First-principles data

Task: estimate the PET-OMAD-S (machine-learned potential) result for a (110)-oriented surface of tetragonal Al5Rh4Ti (space group P4/mmm, #123) (thickness t = 4.2 Å).
Answer: γ_surf 1.94 J/m2

Q: What does HSE06 give for the (110) surface of Zr2Zn3 (space group Fdd2) (7.7 Å film) (remark: doubtful: it includes the strain energy of another functional's geometry)?
A: The γ_surf is 1.78 J/m2.

Task: estimate the PBEsol result for a (110)-oriented surface of tetragonal Pt3RhRu4 (space group P4mm, #99) (thickness t = 7.6 Å).
Answer: γ_surf 2.92 J/m2

Task: estimate the r2SCAN result for a (100)-oriented surface of wurtzite-derived Mg2SbN3 (thickness t = 15.4 Å).
Answer: γ_surf 1.41 J/m2

Task: estimate the BEEF-vdW result for the (11-20) surface of CoAu3Al6 (space group P3m1) (6.3 Å film) (remark: doubtful: it includes the strain energy of another functional's geometry).
Answer: γ_surf 1.11 J/m2

Task: estimate the r²SCAN+SOC result for a (11-20)-oriented surface of trigonal Ga2Au2CaSr (space group P-3m1, #164) (thickness t = 4.6 Å) (remark: doubtful: it includes the strain energy of another functional's geometry).
Answer: γ_surf 0.88 J/m2

Q: What does r2SCAN give for the (100) surface of Au8Ag3 (space group C2/m) (4.4 Å film)?
A: The γ_surf is 1.10 J/m2.

Q: What does HISS give for a (010)-oriented surface of orthorhombic TaCuRb2Se4 (space group Fddd, #70) (thickness t = 17.3 Å) (remark: doubtful: it includes the strain energy of another functional's geometry)?
A: The γ_surf is 0.21 J/m2.

Task: estimate the GAM result for a (11-20)-oriented surface of trigonal Sn4AgAuPd2 (space group P-3m1, #164) (thickness t = 10.4 Å) (remark: doubtful: it includes the strain energy of another functional's geometry).
Answer: γ_surf 0.42 J/m2

Q: What does r²SCAN+SOC give for a (100)-oriented surface of monoclinic ZnPtSr2 (space group P21/m, #11) (thickness t = 11.5 Å) (remark: doubtful: it includes the strain energy of another functional's geometry)?
A: The γ_surf is 0.57 J/m2.

Task: estimate the PET-OMAD-S (machine-learned potential) result for a (10-10)-oriented surface of hexagonal HfK2H6 (space group P-62m, #189) (thickness t = 16.3 Å).
Answer: γ_surf 0.43 J/m2

Q: What does HSE06 give for the (11-20) surface of PtPd (space group P-6m2) (6.8 Å film) (remark: doubtful: it includes the strain energy of another functional's geometry)?
A: The γ_surf is 1.68 J/m2.

Q: What does PBEsol give for a (100)-oriented surface of monoclinic AgAu2Pd6 (space group C2/m, #12) (thickness t = 8.4 Å)?
A: The γ_surf is 1.84 J/m2.

Task: estimate the vdW-DF-cx result for the (100) surface of MoAl (space group P4/nmm) (6.4 Å film) (remark: doubtful: it includes the strain energy of another functional's geometry).
Answer: γ_surf 2.90 J/m2

Q: What does WC give for a (0001)-oriented surface of rhombohedral NiRh4 (space group R-3m, #166) (thickness t = 10.7 Å) (remark: doubtful: it includes the strain energy of another functional's geometry)?
A: The γ_surf is 2.58 J/m2.

Q: What does HSE06 give for a (10-10)-oriented surface of hexagonal MoZr2B6 (space group P6/mmm, #191) (thickness t = 18.6 Å) (remark: doubtful: it includes the strain energy of another functional's geometry)?
A: The γ_surf is 2.91 J/m2.